DFT results

Ca$_{2}$InN (No. 63), Ca 2p core level, reference: calcium, in space group 225 by r²SCAN => binding energy from the Fermi level 344.39 eV, binding energy shift -1.81 eV, initial state part of the shift -2.77 eV, screening part of the shift 0.96 eV